{"formula": "Mo3In", "sg": "P4/mmm", "case": "on the lattice of Ta3In", "xc": "r2SCAN", "ρ_0λ within the basal plane [10⁻¹⁶ Ω m²]": 13.87, "ρ_0 × λ (∥ c) [10⁻¹⁶ Ω m²]": 23.02}
{"formula": "B1 ZrN", "case": "ε_[001] = +2.4%, uniaxial", "xc": "PBEsol", "ρ_0λ within the basal plane [10⁻¹⁶ Ω m²]": 6.534, "ρ_0 × λ (∥ c) [10⁻¹⁶ Ω m²]": 6.898, "strain-induced change in total energy [meV per atom]": 10.54, "stress along the uniaxial loading direction (positive for tension) [GPa]": 11.37}
{"formula": "CuCoY2C", "sg": "#123", "xc": "PBEsol", "ρ_0λ within the basal plane [10⁻¹⁶ Ω m²]": 19.70, "ρ_0 × λ (∥ c) [10⁻¹⁶ Ω m²]": 10.95, "VRH Poisson's ratio": 0.279, "longitudinal sound velocity v_l (polycrystalline) [km s⁻¹]": 5.722, "transverse acoustic velocity v_T in polycrystalline form [km s⁻¹]": 3.170, "θ_D^el [K]": 408.9}
{"formula": "InPt2Zr", "sg": "#47", "xc": "PBEsol", "ρ_0λ within the basal plane [10⁻¹⁶ Ω m²]": 14.20, "ρ_0 × λ (∥ c) [10⁻¹⁶ Ω m²]": 19.44}
{"formula": "Cu2Hf", "sg": "#191", "xc": "r2SCAN", "ρ_0λ within the basal plane [10⁻¹⁶ Ω m²]": 14.30, "ρ_0 × λ (∥ c) [10⁻¹⁶ Ω m²]": 11.28}
{"formula": "Ca2Pd3Ag", "sg": "R-3m", "xc": "PBEsol", "ρ_0λ within the basal plane [10⁻¹⁶ Ω m²]": 15.77, "ρ_0 × λ (∥ c) [10⁻¹⁶ Ω m²]": 14.93, "VRH Poisson's ratio": 0.317, "longitudinal sound velocity v_l (polycrystalline) [km s⁻¹]": 4.556, "transverse acoustic velocity v_T in polycrystalline form [km s⁻¹]": 2.361, "θ_D^el [K]": 295.1}
{"formula": "NbSiSb", "sg": "#129", "xc": "PBEsol", "ρ_0λ within the basal plane [10⁻¹⁶ Ω m²]": 41.85, "ρ_0 × λ (∥ c) [10⁻¹⁶ Ω m²]": 48.30, "VRH Poisson's ratio": 0.203, "longitudinal sound velocity v_l (polycrystalline) [km s⁻¹]": 6.242, "transverse acoustic velocity v_T in polycrystalline form [km s⁻¹]": 3.812, "θ_D^el [K]": 479.2}
{"formula": "ZnYCdCa", "sg": "#99", "case": "in the CaMgYZn lattice", "xc": "PBEsol", "ρ_0λ within the basal plane [10⁻¹⁶ Ω m²]": 15.87, "ρ_0 × λ (∥ c) [10⁻¹⁶ Ω m²]": 17.02}
{"formula": "MoAs", "sg": "#187", "xc": "rMS-RPBEl", "ρ_0λ within the basal plane [10⁻¹⁶ Ω m²]": 13.75, "ρ_0 × λ (∥ c) [10⁻¹⁶ Ω m²]": 10.74}
{"formula": "ZnZr4Hf", "sg": "#123", "xc": "PBEsol", "ρ_0λ within the basal plane [10⁻¹⁶ Ω m²]": 9.030, "ρ_0 × λ (∥ c) [10⁻¹⁶ Ω m²]": 21.94, "VRH Poisson's ratio": 0.355, "longitudinal sound velocity v_l (polycrystalline) [km s⁻¹]": 4.239, "transverse acoustic velocity v_T in polycrystalline form [km s⁻¹]": 2.008, "θ_D^el [K]": 244.9}
{"formula": "InPd4Au", "sg": "#156", "xc": "PBEsol", "ρ_0λ within the basal plane [10⁻¹⁶ Ω m²]": 8.852, "ρ_0 × λ (∥ c) [10⁻¹⁶ Ω m²]": 17.07, "VRH Poisson's ratio": 0.396, "longitudinal sound velocity v_l (polycrystalline) [km s⁻¹]": 4.085, "transverse acoustic velocity v_T in polycrystalline form [km s⁻¹]": 1.695, "θ_D^el [K]": 226.8}
{"formula": "ScCaB4", "sg": "#191", "xc": "PBEsol", "ρ_0λ within the basal plane [10⁻¹⁶ Ω m²]": 13.26, "ρ_0 × λ (∥ c) [10⁻¹⁶ Ω m²]": 96.21, "VRH Poisson's ratio": 0.138, "longitudinal sound velocity v_l (polycrystalline) [km s⁻¹]": 10.51, "transverse acoustic velocity v_T in polycrystalline form [km s⁻¹]": 6.813, "θ_D^el [K]": 1006}
{"formula": "IrZn3", "sg": "#139", "case": "in the Zn3Al lattice", "xc": "PBEsol", "ρ_0λ within the basal plane [10⁻¹⁶ Ω m²]": 11.39, "ρ_0 × λ (∥ c) [10⁻¹⁶ Ω m²]": 8.744}
{"formula": "NbSn2", "sg": "I4/mmm", "xc": "PBEsol", "ρ_0λ within the basal plane [10⁻¹⁶ Ω m²]": 15.19, "ρ_0 × λ (∥ c) [10⁻¹⁶ Ω m²]": 22.93}
{"formula": "α-Ta", "case": "ε_[111] = +1.2%, uniaxial", "xc": "r2SCAN", "ρ_0λ within the basal plane [10⁻¹⁶ Ω m²]": 4.364, "ρ_0 × λ (∥ c) [10⁻¹⁶ Ω m²]": 4.340, "strain-induced change in total energy [meV per atom]": 1.277, "stress along the uniaxial loading direction (positive for tension) [GPa]": 2.203}
{"formula": "ZrTaC", "sg": "#156", "xc": "PBEsol", "ρ_0λ within the basal plane [10⁻¹⁶ Ω m²]": 8.284, "ρ_0 × λ (∥ c) [10⁻¹⁶ Ω m²]": 9.850}
{"formula": "Ta2V3Nb", "sg": "R-3m", "xc": "PBEsol", "ρ_0λ within the basal plane [10⁻¹⁶ Ω m²]": 12.06, "ρ_0 × λ (∥ c) [10⁻¹⁶ Ω m²]": 9.082, "VRH Poisson's ratio": 0.373, "longitudinal sound velocity v_l (polycrystalline) [km s⁻¹]": 5.097, "transverse acoustic velocity v_T in polycrystalline form [km s⁻¹]": 2.297, "θ_D^el [K]": 309.5}
{"formula": "ZnPd2Ti", "sg": "#139", "xc": "r2SCAN", "ρ_0λ within the basal plane [10⁻¹⁶ Ω m²]": 56.48, "ρ_0 × λ (∥ c) [10⁻¹⁶ Ω m²]": 36.76}
{"formula": "Si3C", "sg": "R3m", "case": "at 10 GPa", "xc": "r2SCAN", "remark": "doubtful: the k-mesh, or the interpolation on it, may be too coarse", "ρ_0λ within the basal plane [10⁻¹⁶ Ω m²]": 13.38, "ρ_0 × λ (∥ c) [10⁻¹⁶ Ω m²]": 17.20}
{"formula": "Cu2TaAg", "sg": "#187", "xc": "r2SCAN", "ρ_0λ within the basal plane [10⁻¹⁶ Ω m²]": 7.961, "ρ_0 × λ (∥ c) [10⁻¹⁶ Ω m²]": 15.73}
{"formula": "Co2LaBGe", "sg": "#107", "xc": "PBEsol", "ρ_0λ within the basal plane [10⁻¹⁶ Ω m²]": 25.66, "ρ_0 × λ (∥ c) [10⁻¹⁶ Ω m²]": 8.533, "VRH Poisson's ratio": 0.257, "longitudinal sound velocity v_l (polycrystalline) [km s⁻¹]": 5.338, "transverse acoustic velocity v_T in polycrystalline form [km s⁻¹]": 3.051, "θ_D^el [K]": 411.3}
{"formula": "TiWTaC3", "sg": "#146", "xc": "PBEsol", "ρ_0λ within the basal plane [10⁻¹⁶ Ω m²]": 7.215, "ρ_0 × λ (∥ c) [10⁻¹⁶ Ω m²]": 8.999, "VRH Poisson's ratio": 0.304, "longitudinal sound velocity v_l (polycrystalline) [km s⁻¹]": 6.439, "transverse acoustic velocity v_T in polycrystalline form [km s⁻¹]": 3.419, "θ_D^el [K]": 516.6}
{"formula": "Hf2GaN", "sg": "R3m", "case": "at 5 GPa", "xc": "PBEsol", "ρ_0λ within the basal plane [10⁻¹⁶ Ω m²]": 13.68, "ρ_0 × λ (∥ c) [10⁻¹⁶ Ω m²]": 22.21}
{"formula": "AuAgLa2", "sg": "#166", "xc": "r2SCAN", "ρ_0λ within the basal plane [10⁻¹⁶ Ω m²]": 15.69, "ρ_0 × λ (∥ c) [10⁻¹⁶ Ω m²]": 10.12}